C14 TaCo2 [P6_3/mmc, hexagonal], ε = +4.5% along [11-20], all other strain components zero / PBEsol+DMFT / theoretical band gap 0.0 eV